Calculations on Rh8Pd (space group I4/mmm, no. 139) with r²SCAN yield an average Rh Bader charge of 0.01 e and an average Pd Bader charge of -0.11 e.

Calculations on HfRh6Al5 (space group Cmmm, no. 65) with r²SCAN yield an interband imaginary permittivity ε″ at 3 eV of 13 and an interband imaginary permittivity ε″ at 5 eV of 8.2.

With r²SCAN, we obtain for CsRbZnSn (space group P21/m, no. 11) an electron band mass of 0.99 m_0.

With r2SCAN+U+rVV10, we obtain for Rb3Ni2Cl8 (space group C2, no. 5) a net spin moment of 0.0 μ_B/atom.